DFT results

| crystal | space group | case | functional | electron affinity [eV] |
|---|---|---|---|---|
| C6H3B3F9K3 | P-1, no. 2 | (011) surface plane, F-terminated, with F, half a plane of K, BF, H and F beneath, from the bulk band edges | HSE06 | 1.5 |
| As2OSSr5 | P4/mmm, no. 123 | (001) surface plane, SrS-terminated, with Sr beneath, from the bulk band edges | r2SCAN+rVV10 | 2.3 |
| trirutile CrO6Ta2 | P42/mnm, no. 136 | (100) surface plane, terminated by 3 O, with CrTa2 beneath, from the bulk band edges | HSE06 | 4.7 |
| Cd2HgS2Se | Cmc21, no. 36 | (100) surface plane, HgSe-terminated, with CdS beneath, from the bulk band edges | HSE06 | 4.9 |
| double perovskite Ca2CrO6Sb | - | (10-1) surface plane, terminated by 2 O, with O beneath, from the bulk band edges | r2SCAN+U | 3.2 |
| CdAl4As4S | R3m | (11-20) surface, ending in CdAl4As4S over CdAl4As4S, from the bulk band edges | HSE06 | 3.5 |
| Hf3O8Si | I-42m, no. 121 | (001) surface plane, terminated by 2 O, with 2 Hf beneath, from the bulk band edges | r2SCAN | 3.0 |
| zinc hexafluorostannate | R-3, no. 148 | (10-14) surface plane, terminated by half a plane of F, with half a plane of F and ZnSnF2 beneath, from the bulk band edges | HSE06 | 5.7 |
| MoO5S | P-1, no. 2 | (01-1) surface plane, S-terminated, with O beneath, from the bulk band edges | r2SCAN+U | 4.4 |
| CaFeOSe | Cmc21, no. 36 | (110) surface plane, O-terminated, with Fe beneath, from the bulk band edges | r2SCAN | 3.2 |
| C8H12Cu2O8P2 | P21/c | (011) surface, ending in half a plane of H over 3 H, from the bulk band edges | HSE06 | 3.4 |
| CrAsS4 | C2/m | (100) surface, ending in 2 S over CrAs, from the bulk band edges | r2SCAN+rVV10 | 6.0 |
| RbSb2 | C2/m, no. 12 | (100) surface plane, Rb-terminated, with Sb beneath, from the bulk band edges | r2SCAN+rVV10 | 2.0 |
| AlFeMgO4 | P4122, no. 91 | (100) surface plane, terminated by half a plane of Fe, with 2 O beneath, from the bulk band edges | HSE06 | 3.2 |
| As2CuO6 | C2/c, no. 15 | (100) surface plane, O-terminated, with O, As and O beneath, from the bulk band edges | r2SCAN | 7.3 |
| C16H12N2O5Pb | C2/c, no. 15 | (021) surface plane, terminated by H (out of PbOH2), with H (out of CH), CH (out of C2H4), C (out of C2O), half a plane of C, CH, H, CO (out of C2O), CH3 (out of C2H4), C, CH, C (out of CH), C2N, PbOH (out of PbOH2) and N beneath, from the bulk band edges | HSE06 | 2.3 |
| Ca2NiRuO6 | C2/m | (001) surface, ending in Ni over O, from the bulk band edges | HSE06 | 3.8 |
| BeP4Si2Zn | I-4, no. 82 | (110) surface plane, BeSiP2-terminated, with ZnSiP2 beneath, from the bulk band edges | r2SCAN | 4.2 |
| Ca4GeSe5 | I4, no. 79 | (110) surface plane, GeSe-terminated, with CaSe beneath, from the bulk band edges | r2SCAN+rVV10 | 3.4 |
| Cd2Mg2Se3Te | C2, no. 5 | (001) surface plane, terminated by half a plane of Cd, with Te beneath, from the bulk band edges | HSE06 | 3.9 |
| YAG (yttrium aluminum garnet) | Ia-3d, no. 230 | (100) surface plane, terminated by half a plane of YAl, with 2 O beneath, from the bulk band edges | HSE06 | 1.4 |
| AsBePSi | Cc, no. 9 | (010) surface plane, SiAs-terminated, with BeP beneath, from the bulk band edges | r2SCAN | 4.2 |
| As4CdGe2Zn | I-4, no. 82 | (001) surface plane, terminated by half a plane of As, with ZnGe beneath, from the bulk band edges | r2SCAN | 4.8 |
| Cd2MgO3 | Cmc21, no. 36 | (310) surface plane, O-terminated, with MgCd2O2 beneath, from the bulk band edges | HSE06 | 4.4 |
| Al2Bi4Sr3 | C2/c, no. 15 | (100) surface plane, terminated by half a plane of Sr, with Bi beneath, from the bulk band edges | HSE06 | 1.6 |
| CuLi2O8W2 | P-1, no. 2 | (2-10) surface plane, terminated by O (out of CuO4), with Li (out of LiO2), 2 O (out of LiO2), W, CuO3 (out of CuO4) and W beneath, from the bulk band edges | r2SCAN | 5.8 |
| CuSSe2SrY | Cmcm, no. 63 | (001) surface plane, terminated by half a plane of SrCuS, with Se beneath, from the bulk band edges | HSE06 | 3.2 |
| O8Ru3Sr2 | C2/m, no. 12 | (110) surface plane, O-terminated, with O and Sr beneath, from the bulk band edges | HSE06 | 2.8 |
| beta-Ca2SiO4 | P21/c | (001) surface, ending in CaO over O, from the bulk band edges | r2SCAN | -0.6 |
| O6RhSrTe | P312, no. 149 | (10-11) surface plane, O-terminated, with O and Te beneath, from the bulk band edges | r2SCAN | 5.6 |
| AlGaSrTe4 | P4/nbm, no. 125 | (110) surface plane, terminated by half a plane of Sr, with Te beneath, from the bulk band edges | r2SCAN+rVV10 | 3.0 |
| AsBi2S2 | C2/m, no. 12 | (20-1) surface plane, Bi-terminated, with S beneath, from the bulk band edges | HSE06 | 3.5 |